DFT results

Calculations on monoclinic Pb₅S₂Te₃ (C2/m) with DFT (LDA) yield a shear modulus (Hill average) of 32.52 GPa, a Young's modulus (Hill average) of 81.40 GPa, a Poisson's ratio (Hill average) of 0.252, a longitudinal speed of sound in a polycrystal of 3.387 km/s and a transverse speed of sound in a polycrystal of 1.951 km/s.
Calculations on tetragonal Ca₄Pt₂FeNiN₂ (I4/mmm) (ε_biax = +1.6% in the (001) plane, all other strains zero) with MACE-MPA-0 (machine-learned potential) yield an energy relative to the unstrained cell of 5.385 meV/atom and a mean in-plane stress, positive in tension of 2.951 GPa.
With DFT-PBEsol, we obtain for tetragonal In₂Al (I4/mcm) a lowest optical phonon at the zone centre (negative if imaginary) of 53.61 cm⁻¹, a resistivity from phonons at 300 K (in the basal plane) of 9.476 μΩ cm, a resistivity from phonons at 300 K (along c) of 10.18 μΩ cm, an electron-phonon coupling constant λ of 0.746 and an electrons' mean free path at 300 K of 8.752 nm.
With PET-OMat-S+D3(BJ) (machine-learned potential), we obtain for monoclinic Na₂LiAg₂AuC₆ (C2) a volume of 19.1 Å³/atom.